First-principles data

Task: estimate the HSE06 result for wurtzite Al0.67Sc0.33N with Si on 4.17% of the cation sites and C on 4.17% of the anion sites (stress-free, one quasi-random Al30Sc16Si2C2N46 cell, single domain) (remark: not checked against measurements).
Answer: piezoelectric constant e33 2.50 C/m², piezoelectric constant e31 -0.73 C/m², piezoelectric constant e15 -0.23 C/m² and piezoelectric constant e31,f of a clamped film -2.24 C/m²

Task: estimate the r2SCAN result for wurtzite-type GaN with lanthanum substituted on 33.3% of the cation sites ((0001) monodomain film, in-plane biaxial strain -1%, a single quasi-random Ga32La16N48 configuration) (remark: not checked against measurements).
Answer: piezoelectric constant e33 0.62 C/m², piezoelectric constant e31 -0.98 C/m², piezoelectric constant e15 -0.75 C/m² and piezoelectric constant e31,f of a clamped film -1.26 C/m²

Task: estimate the r2SCAN result for wurtzite-type AlN with gadolinium substituted on 8.33% of the cation sites ((0001) monodomain film, in-plane biaxial strain -1%, a single quasi-random Al44Gd4N48 configuration) (remark: not checked against measurements).
Answer: piezoelectric constant e33 1.37 C/m², piezoelectric constant e31 -0.66 C/m², piezoelectric constant e15 -0.41 C/m² and piezoelectric constant e31,f of a clamped film -1.11 C/m²

Task: estimate the r2SCAN+rVV10 result for polar orthorhombic (Pca21) HfO2 with Sc on 6.25% of the cation sites and compensating vacancies on 1.56% of the O sites ((001) film at +3% biaxial strain, one quasi-random Hf30Sc2O63 cell, single domain, axis 1 the long one and 3 along the polarization as counted from fluorite) (remark: not checked against measurements).
Answer: piezoelectric constant e33 -2.34 C/m², piezoelectric constant e31 -3.83 C/m², piezoelectric constant e32 -2.07 C/m², piezoelectric constant e15 -0.76 C/m² and piezoelectric constant e24 0.25 C/m²

Task: estimate the r2SCAN result for wurtzite GaN with Mg on 16.7% of the cation sites and Ge on 16.7% of the cation sites (stress-free, one quasi-random Ga32Mg8Ge8N48 cell, single domain) (remark: not checked against measurements).
Answer: piezoelectric constant e33 0.81 C/m², piezoelectric constant e31 -0.41 C/m², piezoelectric constant e15 -0.28 C/m² and piezoelectric constant e31,f of a clamped film -0.63 C/m²

Q: What does LDA give for polar orthorhombic (Pca21) HfO2 with La on 12.5% of the cation sites, Ce on 6.25% of the cation sites and compensating vacancies on 3.12% of the O sites (stress-free, one quasi-random Hf26La4Ce2O62 cell, single domain, axis 1 the long one and 3 along the polarization as counted from fluorite) (remark: not checked against measurements; the polar phase is strongly distorted)?
A: The piezoelectric constant e33 is -0.69 C/m², the piezoelectric constant e31 is -0.16 C/m², the piezoelectric constant e32 is -0.58 C/m², the piezoelectric constant e15 is 0.31 C/m² and the piezoelectric constant e24 is 0.57 C/m².

Task: estimate the PBEsol result for the polar Pca2₁ phase of ZrO2 with 6.25 cat.% Lu and compensating vacancies on 1.56% of O sites (single-domain (111) epitaxial film at +2% in-plane biaxial strain, single Zr30Lu2O63 SQS, 1 ∥ long axis, 3 ∥ polarization defined relative to the fluorite phase) (remark: not checked against measurements).
Answer: piezoelectric constant e33 -1.20 C/m², piezoelectric constant e31 -1.92 C/m², piezoelectric constant e32 -1.87 C/m², piezoelectric constant e15 -0.28 C/m² and piezoelectric constant e24 0.84 C/m²

Task: estimate the r2SCAN+rVV10 result for wurtzite Al0.67Sc0.33N with Ca on 2.08% of the cation sites and Hf on 2.08% of the cation sites (stress-free, one quasi-random Al30Sc16HfCaN48 cell, single domain) (remark: not checked against measurements).
Answer: piezoelectric constant e33 2.59 C/m², piezoelectric constant e31 -0.72 C/m², piezoelectric constant e15 -0.25 C/m² and piezoelectric constant e31,f of a clamped film -2.46 C/m²

Task: estimate the r2SCAN+rVV10 result for La–Al co-doped polar o-phase Hf0.5Zr0.5O2 (Pca2_1) with La on 6.25% and Al on 6.25% of cation sites, compensated by vacancies on 3.12% of O sites (zero external stress, one Hf14Zr14La2Al2O62 SQS supercell, one domain, index 1 for the long axis and 3 for the polar axis, pointing along P relative to fluorite) (remark: not checked against measurements; the polar phase is strongly distorted).
Answer: piezoelectric constant e33 -1.52 C/m², piezoelectric constant e31 -0.19 C/m², piezoelectric constant e32 -1.90 C/m², piezoelectric constant e15 -0.06 C/m² and piezoelectric constant e24 0.93 C/m²

Q: What does LDA give for In-doped wurtzite AlN with In on 25% of cation sites, filling adjacent (0001) planes one after another (Al36In12N48 supercell, zero stress, monodomain) (remark: not checked against measurements)?
A: The piezoelectric constant e33 is 1.28 C/m², the piezoelectric constant e31 is -0.55 C/m², the piezoelectric constant e15 is -0.44 C/m² and the piezoelectric constant e31,f of a clamped film is -0.93 C/m².

Task: estimate the LDA result for the polar Pca2₁ phase of Hf0.5Zr0.5O2 with 6.25 cat.% Y and compensating vacancies on 1.56% of O sites (single-domain (111) epitaxial film at +3% in-plane biaxial strain, single Hf15Zr15Y2O63 SQS, 1 ∥ long axis, 3 ∥ polarization defined relative to the fluorite phase) (remark: not checked against measurements).
Answer: piezoelectric constant e33 -1.63 C/m², piezoelectric constant e31 -2.16 C/m², piezoelectric constant e32 -2.10 C/m², piezoelectric constant e15 -0.27 C/m² and piezoelectric constant e24 0.88 C/m²

Task: estimate the r2SCAN+rVV10 result for wurtzite-type Ga0.75Sc0.25N with gadolinium substituted on 12.5% of the cation sites (fully relaxed, single Ga30Sc12Gd6N48 SQS, single domain) (remark: not checked against measurements).
Answer: piezoelectric constant e33 2.11 C/m², piezoelectric constant e31 -0.62 C/m², piezoelectric constant e15 -0.27 C/m² and piezoelectric constant e31,f of a clamped film -1.86 C/m²

Task: estimate the r2SCAN+rVV10 result for the polar Pca2₁ phase of Hf0.5Zr0.5O2 with 6.25 cat.% La and compensating vacancies on 1.56% of O sites (single-domain (001) epitaxial film at -2% in-plane biaxial strain, single Hf15Zr15La2O63 SQS, 1 ∥ long axis, 3 ∥ polarization defined relative to the fluorite phase) (remark: not checked against measurements; functionals disagree widely).
Answer: piezoelectric constant e33 0.00 C/m²

Q: What does PBEsol give for wurtzite-type Ga0.75Sc0.25N with aluminum substituted on 16.7% of the cation sites (fully relaxed, single Ga28Sc12Al8N48 SQS, single domain) (remark: not checked against measurements)?
A: The piezoelectric constant e33 is 1.66 C/m², the piezoelectric constant e31 is -0.55 C/m², the piezoelectric constant e15 is -0.27 C/m² and the piezoelectric constant e31,f of a clamped film is -1.34 C/m².

Task: estimate the HSE06 result for lanthanum-doped wurtzite ZnO (8.33% of the cation sites) with 4.17% compensating cation vacancies (fully relaxed, single Zn42La4O48 SQS, single domain) (remark: not checked against measurements).
Answer: piezoelectric constant e33 1.10 C/m², piezoelectric constant e31 -0.38 C/m², piezoelectric constant e15 -0.20 C/m² and piezoelectric constant e31,f of a clamped film -0.87 C/m²

Q: What does LDA give for wurtzite-type GaN with scandium substituted on 41.7% of the cation sites ((0001) monodomain film, in-plane biaxial strain +2%, a single quasi-random Ga28Sc20N48 configuration) (remark: not checked against measurements)?
A: The piezoelectric constant e33 is 3.12 C/m², the piezoelectric constant e31 is -0.58 C/m², the piezoelectric constant e15 is -0.16 C/m² and the piezoelectric constant e31,f of a clamped film is -3.32 C/m².